r²SCAN predicts that Ru substituted for Si at the (211) twin boundary of C11b-type WSi2 (areal solute density 1/0.85 nm⁻²) (remark: not checked against measurements; the solute relaxes over 1 Å off that site) has an E_seg at the most stable segregation site, relative to a substitutional site in bulk WSi2 (negative if bound) of -2.80 eV.